DFT results

With evGW0@r2SCAN, we obtain for Al3InP3Sb (space group Pmm2, no. 25) (with the lattice vectors of GaAl3P3Sb) a calculated smallest direct gap of 1.722 eV.

With CHGNet 0.3.0+D3(BJ) (machine-learned potential), we obtain for Mg2HgZn2O5 (space group R3m) (at 6 GPa) (remark: without LO-TO splitting) a top optical phonon of 607 cm-1.

Calculations on O12Pb3Sr4Zr (space group P-1, no. 2) (+1.6% (010) biaxial strain) with HSE yield a calculated band gap of 2.14 eV.

Calculations on Ga2In3P2Sb3 (space group C2, no. 5) (-1.6% (010) biaxial strain) with MACE-MPA-0 (machine-learned potential) (remark: without LO-TO splitting) yield a top optical phonon of 327 cm-1.